Computed values

We ran HSE06@PBE on a (110)-oriented slab of aluminum phosphide AlP (about 12 Å thick) and found that its ionization energy is 6.21 eV.
We ran PBE+D3(BJ) on a sheet of AlCl3 (space group C2/m) (1 layer) and found that its ionization energy is 7.91 eV.
When a (100)-oriented tetragonal WO3 surface (space group P4/ncc) (5.2 Å film) is calculated with vdW-DF-cx, the ionization energy is 8.07 eV.
We ran HSEsol on an isolated sheet of hafnium zirconium sulfide Hf2ZrS6 and found that its ionization energy is 7.04 eV.
We ran PBE+D3(BJ) on a (11-20)-oriented hexagonal CaHCl surface (space group P63/mmc) (3.8 Å film) and found that its ionization energy is 5.59 eV.
We ran GGA-PBEsol on a (001)-oriented monoclinic ZrO2 surface (space group P21/c) (7.8 Å film) and found that its ionization energy is 7.17 eV.
When a (010)-oriented monoclinic hafnium zirconium oxide HfZrO4 surface (space group P21/c) (9.8 Å film) is calculated with GGA-PBEsol, the ionization energy is 7.66 eV.
When a (010)-oriented monoclinic indium gallium phosphide InGa3P4 surface (space group Cm) (9.8 Å film) is calculated with GGA-PBEsol, the ionization energy is 5.28 eV.
We ran HSE06@PBE on an isolated sheet of epsilon-GaTe (space group P-6m2) (3 layers) and found that its ionization energy is 4.91 eV. When GaTe (C2/m) is measured, the ionisation energy is 4.95 eV.
When a (001)-oriented monoclinic hafnium titanium oxide HfTiO4 surface (space group C2/m) (21.6 Å film) is calculated with GGA-PBE, the ionization energy is 6.19 eV.
When a (010)-oriented monoclinic GeSi2C2Sn surface (space group Cm) (3.5 Å film) is calculated with GGA-PBEsol, the ionization energy is 4.95 eV.
We ran revPBE on an isolated sheet of GeWTe3 and found that its ionization energy is 4.22 eV.
We ran GGA-PBEsol on a (010)-oriented monoclinic MgCd2C3N6 surface (space group C2/m) (10.3 Å film) and found that its ionization energy is 5.05 eV.
We ran HSE06@PBE on the (100) surface of stishovite (SiO2) (space group P42/mnm) (6.4 Å film) and found that its ionization energy is 10.09 eV. In experiments on SiO2 (amorphous), the ionisation energy is 9.4 eV.
When the (100) surface of CaLaAlO4 (space group I4mm) (9.3 Å film) is calculated with GGA-PBEsol, the ionization energy is 4.38 eV.
We ran r2SCAN+rVV10 on a sheet of In2TeSe (space group Cm) (1 layer) (remark: doubtful) and found that its ionization energy is 5.96 eV.
When a sheet of SbPO4 is calculated with HSE06@PBE, the ionization energy is 7.67 eV.
We ran r²SCAN on a (110)-oriented zinc-blende InSb surface (space group F-43m) (13.8 Å film) and found that its ionization energy is 4.72 eV. Experiment gives it an ionisation energy of 4.77 eV (single crystal, (110) face, 300 K, p-type, 5e14 cm-3, photoelectric emission).
We ran r²SCAN on a (010)-oriented monoclinic hafnium tin oxide HfSnO4 surface (space group P21/c) (4.8 Å film) and found that its ionization energy is 8.08 eV.
When a (11-20)-oriented rhombohedral copper indium aluminum oxide Cu2InAlO4 surface (space group R-3m) (6.1 Å film) is calculated with r²SCAN, the ionization energy is 4.62 eV.
When an isolated sheet of monoclinic Sn2S3Se (space group P21/m) (2 layers) is calculated with HSE06@PBE, the ionization energy is 6.71 eV.
When a (110)-oriented antifluorite Li2S surface (4.0 Å film) is calculated with GGA-PBEsol, the ionization energy is 5.20 eV.
We ran rev-vdW-DF2 on an isolated sheet of 3R-MoSe2 (4 layers) (remark: doubtful) and found that its ionization energy is 5.13 eV.
When a (11-20)-oriented slab of barium strontium oxide BaSrO2 (about 8 Å thick ({110} on the underlying cubic axes), with Pb for the outermost Ba) is calculated with r²SCAN, the ionization energy is 4.14 eV.
We ran GGA-PBEsol on the (110) surface of HfS2 (space group I-42d) (7.8 Å film) (remark: doubtful: the cells may differ in a second way, such as a distortion that only some of them made, so their differences needn't come from the stated change) and found that its ionization energy is 6.64 eV.
When a (100)-oriented tetragonal gallium aluminum arsenide GaAl4As5 surface (space group I-4) (18.0 Å film) is calculated with GGA-PBE, the ionization energy is 4.96 eV.
When a (0001)-oriented hexagonal Ga3NO3 surface (space group P63/m) (7.8 Å film) is calculated with HSE06@PBE, the ionization energy is 6.32 eV.
We ran GGA-PBE on a (11-20)-oriented rhombohedral CdZnSeTe surface (space group R3m) (10.5 Å film) and found that its ionization energy is 5.19 eV.
We ran AM05 on a (010)-oriented monoclinic HfO2 surface (space group P21/c) (7.8 Å film) and found that its ionization energy is 3.55 eV.
We ran GGA-PBEsol on a (11-20)-oriented rhombohedral magnesium zinc telluride MgZnTe2 surface (space group R3m) (6.6 Å film) and found that its ionization energy is 5.45 eV.
We ran GGA-PBE on a (001)-oriented slab of sodium chloride NaCl (about 14 Å thick, with K for the outermost Na) and found that its ionization energy is 5.54 eV.
When a (110)-oriented slab of cadmium selenide CdSe (about 13 Å thick, with S for the outermost Se) is calculated with GGA-PBE, the ionization energy is 5.75 eV.